First-principles data

| compound | symmetry | system | theory | remark | result |
|---|---|---|---|---|---|
| reaction HfCl4(NH3)(g) + e⁻ → HfCl3(NH3)(g) + Cl⁻(g) | - | - | B2GP-PLYP-D3(BJ)//ωB97X-D3(BJ) | not checked against measurements | 0 K thermochemical threshold energy 1.73 eV |
| Ni diffusion along the Σ5 (310)[001] symmetric tilt grain boundary in fcc Cu | - | - | RPBE | the same calculation in r2SCAN missed its lab check | Ea along [001], with any defect formation energy included 0.67 eV; Ea along [1-30], with any defect formation energy included 1.05 eV; activation energy in the easiest direction minus the bulk value -1.30 eV; effective boundary activation energy with segregation, Qgb + E_seg, minus the bulk activation energy (lowest-Q direction) -1.31 eV |
| the gas-phase dissociative ionization e⁻ + ZnCl(OiPr) → Zn(OiPr)⁺ + Cl + 2 e⁻ | - | - | r2SCAN-D4//ωB97X-D3(BJ) | not checked against measurements | 0 K thermochemical threshold energy 12.54 eV |
| TiSi (titanium monosilicide) | Pnma, orthorhombic | (201) slab, outer planes as cut: Ti/Ti/TiSi/Si at depths of 0.0/0.1/0.7/1.3 Å, axes: 6.5 × 3.6 × 5.0 Å | optB88-vdW//rev-vdW-DF2 | not checked against measurements | surface energy σ (at mid-range chemical potentials) 2.70 J/m^2 |
| the reaction Ti(C2H4)(CH3)Cl2* → Ti(CH3)Cl2* + C2H4* on Al-terminated γ-TiAl(110) | - | - | r2SCAN+rVV10//rev-vdW-DF2 | the same calculation in rev-vdW-DF2 missed its lab check; the slab's lower magnetic state isn't used | Ea from the adsorbed reactant 0.72 eV |
| MoO2F2* on Mo(111) | - | - | detailed balance with unit sticking on optB88-vdW//rev-vdW-DF2 | the same calculation in rev-vdW-DF2 missed its lab check on binding energies | log10(k_des/s⁻¹) at 200 °C -39.0; log10(k_des/s⁻¹) at 300 °C -29.0; log10(k_des/s⁻¹) at 400 °C -22.0 |
| gas-phase dissociative electron attachment e⁻ + TaO(OMe)2 → Ta(OMe)2⁻ + O | - | - | PBE0-D3(BJ)//ωB97X-D3(BJ) | not checked against measurements; a ground state's spin is unsure | 0 K thermochemical threshold energy 7.32 eV |
| solid Zr(C8H13O3)4 (C8H13O3 has SMILES CC([O-])=CC(=O)OC(C)(C)C) | - | 2 formula units per primitive cell of the I41/a molecular crystal | r2SCAN+rVV10//rev-vdW-DF2 | the same calculation in rev-vdW-DF2 missed its lab check on differences between like compounds | E_sub (no ZPE or thermal corrections) 207.5 kJ/mol; molar enthalpy of sublimation at T = 298 K 203.2 kJ/mol |
| Si2Cl6 adsorbed on bare rutile-phase TiO2(110) | - | molecular adsorption, coverage 0.87 nm⁻² | r2SCAN+rVV10 | at best metastable, as a reacted form is lower in r2SCAN+rVV10 | vacuum level shift upon adsorption -0.64 eV |
| Si (elemental silicon) | - | Er on a lattice site, q = +1, Er relaxed off-site, no electron–phonon scattering, defect density 1e20 cm⁻³ | r2SCAN + T-matrix and Boltzmann transport | this method missed its lab check on dopants that give free carriers; rough, as its electronic state depends on the k-points; sensitive to a small gap between the defect's levels | average phonon-defect scattering rate at 1 THz due to force-constant changes only 0.37 ns⁻¹; average phonon-defect scattering rate at 1.5 THz due to force-constant changes only 2.0 ns⁻¹; average phonon-defect scattering rate at 2 THz due to force-constant changes only 8.7 ns⁻¹; average phonon-defect scattering rate at 3 THz due to force-constant changes only 80 ns⁻¹; average phonon-defect scattering rate at 4 THz due to force-constant changes only 190 ns⁻¹; average phonon-defect scattering rate at 6 THz due to force-constant changes only 140 ns⁻¹ |
| InGaZnO4 (indium gallium zinc oxide) | P2/m, monoclinic | substitutional Li impurity at the Zn site, cation-ordered structure, total magnetic moment 1 μB for q = 0 and 0 μB for q = -1 | HSE06 | the carrier changes its orbital on the way; from an extrapolated curve; such barriers missed their lab check, and real ones can be far lower | activation barrier for capture of an electron at charge 0, Marcus model 0.22 eV; classical thermal barrier for hole capture from the 1D configuration-coordinate model, starting charge state -1 0.10 eV; Marcus barrier for hole capture in charge state -1 0.09 eV |
| a-InGaZnO (In:Ga:Zn = 4:2:3) | - | O atom (neighbours Zn at 2.02 Å (which has 4 O), In at 2.04 Å (5 O), Zn at 2.11 Å (5 O), In at 2.12 Å (6 O)), quenched structure 1, no defects, broadening of 1 eV, energy axis shifted so the ZnO peak matches experiment | LAK with a full core hole on r2SCAN geometries | such values missed their lab check; a learned potential made the glass | O K-edge absorption onset at a cross section of 0.25 Mb 531.46 eV; absorption-weighted mean photon energy ⟨E⟩ at the O K edge from 528 to 548 eV 538.70 eV; E_peak (O K-edge XAS, peak 1 of 5) 533.4 eV; photon energy of O K-edge absorption peak 2 of 5 535.7 eV; photon energy at the 3rd of 5 O K-edge absorption maxima 538.6 eV; oxygen K-edge absorption peak energy (4th of 5 peaks) 540.3 eV |
| NMe3 adsorbed on bare cubic TaN(100), distorted | - | coverage 0.65 per nm², intact | vdW-DF2 | the thin slab distorts; the surface is metastable, as it has a lower form | length of the shortest adsorbate-to-surface N-Ta bond 2.58 Å |
| AlN (0001) surface, 2×2, Al adatoms, otherwise adsorbate-free | - | neutral B atom on Al's site, 1.00 nm² simulation cell | RPBE//r2SCAN+rVV10 | r2SCAN+rVV10 missed its lab check | segregation energy from the fifth atomic layer to an adatom's place (negative if favourable) -1.21 eV; segregation energy from the fifth atomic layer to the top atomic layer (a site that bears an adatom) (negative if favourable) -0.61 eV; segregation energy from the fifth atomic layer to the top atomic layer (a threefold site) (negative if favourable) -0.96 eV; segregation energy from the fifth to the third atomic layer (negative if favorable) -0.14 eV |
| gaseous TiI2 | - | name: titanium diiodide | ωB97X-D3(BJ) | - | distance from central Ti to ligand I 2.582 Å; θ_I-Ti-I 180 ° |
| atomic oxygen on the (0001) surface of ruthenium precovered with 1.3 ethylcyclopentadienyl groups per square nanometer | - | periodic surface cell of 1.59 square nanometres | rev-vdW-DF2 | - | net Bader charge of the adsorbate -0.88 e; change in surface work function after adsorption -0.01 eV; harmonic ν_max of the adsorbate 468 cm-1 |
| amorphous Ta2O5 with 4.7 OH/nm² | - | reaction [C5H7O2]* + Hf(NMe2)4 → NMe2* + [C5H7O2]Hf(NMe2)3* (Hf(NMe2)4 = tetrakis(dimethylamido)hafnium) at a full inhibitor layer of acetylacetone (enol) (bound by Hacac + OH* → C5H7O2* + H2O; 3.1 per nm²), 1.27 nm² periodic slab model | HSE06-D3(BJ)//r2SCAN+rVV10 | not checked against measurements; a product has no bond to the surface, and might desorb; one patch of a glass that a learned potential made; other bonds change too; the slab has a lower form | final-state energy with products adsorbed, relative to reactants at infinite separation -1.02 eV |
| dissociative electron capture by ZrO(OH)2 in the gas phase giving ZrO(OH) + OH⁻ | - | - | ωB97M-V//ωB97X-D3(BJ) | not checked against measurements | 0 K thermochemical threshold energy 3.61 eV |
| gaseous SiH(NH2) | - | name: amidohydridosilicon | PBE0-D3(BJ)//ωB97X-D3(BJ) | not checked against measurements | vertical ionization energy 8.71 eV; adiabatic ionization energy 8.33 eV |
| β-Ga2O3(100) slab in vacuum (3 cation layers, bulk space group C2/m) | - | indexing cell: 12.2 × 3.0 × 5.8 Å, adsorbates: none | LDA on r2SCAN+rVV10 geometries | not checked against measurements | surface energy σ (mean of both faces) 1.05 J/m^2; energy relative to the bulk β (C2/m) phase 385.6 meV per cation; vacuum-level difference ΔE_vac between the two sides (absolute value) 1.86 eV |
| beta-trisilicon tetranitride | P63/m, hexagonal | N monovacancy complexed with a substitutional Ti impurity at the Si site, charge 0, spin 1/2, on the N site with 3 Si at a mean 1.73 Å, about Cs symmetry, nucleus: Si with 4 N at 1.70 to 1.75 Å, 2.96 Å from the atom with the most spin, mean of 2 alike | HSE06 | - | spin density integrated over the atom's Voronoi cell 0.003 electrons; Ns↑ − Ns↓ in the atom's PAW sphere 0.002 electrons; integrated p spin density inside the atomic PAW sphere 0.002 electrons |
| Y3WB7 | Cmcm, orthorhombic | geometry optimized at the r²SCAN level, axis convention a < c < b | PBEsol | - | resistivity–mean free path product for transport along a, constant-λ approximation 54.1 ×10⁻¹⁶ Ω m²; resistivity–mean free path product for transport along b, constant-λ approximation 80.3 ×10⁻¹⁶ Ω m²; ρ₀λ product along c (constant mean free path approximation) 74.1 ×10⁻¹⁶ Ω m²; resistivity-mean free path product ρλ in the constant-λ approximation (from the orientationally averaged conductivity) 67.5 ×10⁻¹⁶ Ω m² |
| IrAl(111)-Ir (CsCl prototype), flat clean surface | - | smallest surface unit cell | r2SCAN | not checked against measurements | interband reflection probability of electrons 0.00 |
| polar orthorhombic (Pca21) HfO2 with Ca on 3.12% of the cation sites and compensating vacancies on 1.56% of the O sites | - | (111) film biaxially strained by +2%, one Hf31CaO63 SQS, P reversal in 32 f.u., lowest path found, path unconstrained | r2SCAN+rVV10 | - | volume per cation at the transition state 33.86 Å³; computed E_gap (at the transition state) 4.41 eV |
| bulk Si (Fd-3m) containing In_Si defects at a site fraction of 1.56% (7.7×10²⁰ cm⁻³) | - | non-SOC calculation, ordered array of neutral impurities, host at its undoped r2SCAN lattice constants | HSE06 on r2SCAN geometries | not checked against measurements | energy shift upon doping of the lowest component of the split valence band maximum -0.660 eV; spectral weight in the lowest-energy level arising from valence band edge splitting 15 %; ΔE on doping of the 2nd-lowest split VBM level 0.224 eV; SW of the 2nd-lowest VBM sublevel 83 % |
| tetragonal rutile stannic oxide | - | substitutional Mg impurity at the Sn site, charge +1, spin 3/2, about Cs symmetry, nucleus: Sn with 6 O at 2.06 to 2.10 Å, 4.26 Å from the atom with the most spin, mean of 2 alike | HSE06 | a lower, rearranged state exists; the ground state is unsure; the isotropic part lacks core polarization | tin-119 hyperfine tensor eigenvalue with the smallest absolute value 6.12 MHz; principal ¹¹⁹Sn hyperfine coupling constant of intermediate magnitude 7.18 MHz; tin-119 hyperfine tensor eigenvalue with the largest absolute value 7.27 MHz |
| octafluorocyclobutane adsorbed on bare monoclinic HfO2(-111) | - | molecular adsorption, coverage 0.76 nm⁻² | r2SCAN+rVV10 | not checked against measurements | adsorption energy, defined as E(adsorbate/surface) − E(surface) − E(free adsorbate) -0.68 eV |
| amorphous In-Ga-Zn oxide (In:Ga:Zn = 1:1:2) | - | O atom (neighbours In at 2.12 Å (which has 6 O), Zn at 2.14 Å (5 O), In at 2.16 Å (5 O), Zn at 2.17 Å (5 O)), defect-free, quenched sample 2, 1 eV broadening, energy scale calibrated to ZnO's measured peak | LAK with a full core hole on r2SCAN geometries | not checked against measurements; a learned potential made the glass | oxygen K-edge photoabsorption cross section at peak 1 of 3 0.80 Mb; σ_peak (O K-edge, 2nd of 3 peaks) 0.78 Mb; oxygen K-edge X-ray absorption cross section at peak 3 of 3 0.34 Mb |
| clean (100) surface of TiN | - | reaction SiH3(nBu) → SiH2(nBu)* + H* (SiH3(nBu) = butylsilane), 1.16 nm² supercell, gas pressure 10 Pa | transition-state theory on r2SCAN+rVV10 | this method missed its lab check on sticking probabilities; assumes that the H is carried off | log10(r_net / s⁻¹) per site at 150 °C, competing reactions neglected 1.6; log10(r_net / s⁻¹) per site at 250 °C, competing reactions neglected 1.2; log10(r_net / s⁻¹) per site at 350 °C, competing reactions neglected 0.9; log10(r_net / s⁻¹) per site at 450 °C, competing reactions neglected 0.7 |
| [PtCl(OH)5]²⁻ + H⁺ + Cl⁻ ⇌ [PtCl2(OH)4]²⁻ + H2O in water | - | - | ωB97M-V/SMD//B3LYP-D4 with 12 explicit outer waters plus a DLPNO-CCSD(T) correction found without them | not checked against measurements, and ωB97M-V/SMD's mean absolute error on binding constants is 1.8 log units | logarithm of the equilibrium constant (log_10 K) at 25 °C 7.3 |
| gaseous IrF2Cl2⁺ | - | singlet, cation of: dichlorodifluoroiridium | B2GP-PLYP-D3(BJ)//ωB97X-D3(BJ) | a ground state's spin is unsure | Eel(S = 1) − Eel(S = 0) 0.02 eV; ΔEel (quintet − singlet) 0.30 eV |
| amorphous In-Ga-Zn oxide (In:Ga:Zn = 3:2:1) | - | Ga atom (bonded to 5 O; to 4 O without the defect; 2.51 Å from the defect) at interstitial H (charge -1; as a hydroxyl; nearest metals Zn at 2.5 Å, Ga at 2.5 Å, In at 2.7 Å, In at 2.8 Å and Ga at 3.0 Å) | r2SCAN | such values missed their lab check; a learned potential made the glass; metals trap two of the electrons, and in HSE06 such forms are almost never as stable as charge +1 | ⁷¹Ga quadrupolar coupling constant C_Q -17.3 MHz; electric-field-gradient (EFG) asymmetry η 0.34 |